First-principles data

We ran r2SCAN on Zn2SnO4 (P4122), with 25% of Sn replaced by W (3.1 × 10^21 cm^-3) (periodic array of neutral dopants, at the undoped r2SCAN lattice, site symmetry 2) (remark: not checked against measurements) and found that its mean nearest-neighbor distance of W is 2.049 Å, its shortest nearest-neighbor distance of W is 1.986 Å, its longest nearest-neighbor distance of W is 2.092 Å, its displacement of W from the lattice site is 0.00 Å, its magnetic moment per dopant is 1.95 μB and its mean nearest-neighbor distance of the replaced atom in the undoped host is 2.076 Å.
When W-doped 2H-MoTe2 (P63/mmc) with 4.17% of Mo sites substituted (5.4×10²⁰ cm⁻³) (layered bulk, ordered neutral dopant array, undoped-host r2SCAN+rVV10 cell, -6m2 site) is calculated with r2SCAN+rVV10 (remark: not checked against measurements), the mean nearest-neighbor distance of W is 2.723 Å, the displacement of W from the lattice site is 0.00 Å and the mean nearest-neighbor distance of the replaced atom in the undoped host is 2.722 Å.